First-principles data

Calculations on BaCrCuF7 [C2] with DFT-HSE06 yield a calculated minimum direct band gap of 4.34 eV. With DFT-HSE06, we obtain for O7P2W [P21] a calculated minimum direct band gap of 1.89 eV.